Simulation summary

HSE06 gives a near-interface O vacancy in a-SiO₂/β-Ga₂O₃(-201) (1.2 Å into the β-Ga2O3 from interface 2, at a site bonded to 3 Ga + 1 Si) (remark: one site in one model; a metastable level; this method missed its lab check) a transition level above valence band of β-Ga2O3 (+1/0) of 2.83 eV, a transition level below conduction band of β-Ga2O3 (+1/0) of 1.36 eV, a transition level above valence band of amorphous SiO2 (+1/0) of 3.20 eV and a transition level below conduction band of amorphous SiO2 (+1/0) of 4.27 eV.
HISS gives H_i near a-Al₂O₃ on β-Ga₂O₃(-201) (4.2 Å into the amorphous Al2O3 from interface 2, bonded to 1 O at charge +1, bonded to 2 Al at charge -1) (remark: one site in one model; one charge is only metastable; the same calculation in HSE06 missed its lab check) a transition level above valence band of β-Ga2O3 (+1/0) of 7.22 eV.